{"compound": "HfSc5Ru4Ni2", "space_group": "I4/mmm", "method": "MACE-MPA-0 (machine-learned potential)", "volume [Å^3/atom]": 16}
{"compound": "In2F3", "space_group": "C2/m", "method": "HSE06", "volume [Å^3/atom]": 19}